First-principles data

With r2SCAN meta-GGA, we obtain for Pa3Be2Si4 [C2/m] an E_form of -0.53 eV atom⁻¹.
Calculations on Ca2PtAu3Ga4 [P-4m2] with r2SCAN meta-GGA yield an E_form of -0.68 eV atom⁻¹.
With r2SCAN meta-GGA, we obtain for NaLi2USe4 [I4/mmm] an E_form of -1.40 eV atom⁻¹.
With r2SCAN+rVV10, we obtain for CsRbSiTe2S [C2/m] an E_form of -0.99 eV atom⁻¹.
Calculations on Fr2WBr6 [Fm-3m] with r2SCAN+U+rVV10 yield an E_form of -1.32 eV atom⁻¹.
Calculations on Rb2TlTeSe [P21/m] with r2SCAN+rVV10 yield an E_form of -0.94 eV atom⁻¹.
Calculations on Cs3Np3SnS8 [R-3m] with r2SCAN+rVV10 yield an E_form of -1.64 eV atom⁻¹.
Calculations on CuAsSe2 [Pnma] with r2SCAN+rVV10 yield an E_form of -0.14 eV atom⁻¹. As measured, CuAsSe2 (phase not stated) has a formation enthalpy of -73.8 kJ/mol (298 K, EMF).